[DFT (r2SCAN)] SrMg11Au (space group C2/m): electric field gradient V_zz at Sr = 1.24 ×10²¹ V/m², η_Q(Sr) = 0.02, Sr NQCC (absolute value) = 9.15 MHz, highest ν_NQR(Sr) = 1.52 MHz
[DFT (r2SCAN)] WMoNiP3 (space group C2/m): electric field gradient V_zz at W = 16.7 ×10²¹ V/m², η_Q(W) = 0.20, electric field gradient V_zz at Mo = 5.64 ×10²¹ V/m², η_Q(Mo) = 0.93, Mo NQCC (absolute value) = 3.00 MHz, highest ν_NQR(Mo) = 0.803 MHz
[DFT (r2SCAN)] rhombohedral Sr2Mg12Ag5 (space group R-3m): electric field gradient V_zz at Sr = 1.24 ×10²¹ V/m², η_Q(Sr) = 0.00, Sr NQCC (absolute value) = 9.15 MHz, highest ν_NQR(Sr) = 1.52 MHz
[r2SCAN+rVV10] orthorhombic LaPoI (space group Pmmn): electric field gradient V_zz at La = 2.91 ×10²¹ V/m², η_Q(La) = 0.80, La NQCC (absolute value) = 14.5 MHz, highest ν_NQR(La) = 2.90 MHz, electric field gradient V_zz at Po = 2.94 ×10²¹ V/m², η_Q(Po) = 0.23
[DFT (r2SCAN)] tetragonal VNi12Ge3 (space group P4/mmm): electric field gradient V_zz at V = 1.63 ×10²¹ V/m², η_Q(V) = 0.00, V NQCC (absolute value) = 2.05 MHz, highest ν_NQR(V) = 0.438 MHz
[r2SCAN+rVV10] tetragonal BaGaSbF (space group P4/nmm): electric field gradient V_zz at F = -1.57 ×10²¹ V/m², η_Q(F) = 0.00
[r2SCAN+rVV10] monoclinic Cs2GeSe3 (space group C2/m): electric field gradient V_zz at Ge = -8.20 ×10²¹ V/m², η_Q(Ge) = 0.77, Ge NQCC (absolute value) = 38.8 MHz, highest ν_NQR(Ge) = 6.15 MHz
[r2SCAN+U] CsPdPuCl6 (space group P312): electric field gradient V_zz at Cs = -6.23 ×10²¹ V/m², η_Q(Cs) = 0.10, Cs NQCC (absolute value) = 0.517 MHz, highest ν_NQR(Cs) = 0.111 MHz, electric field gradient V_zz at Cl = 8.90 ×10²¹ V/m², η_Q(Cl) = 0.57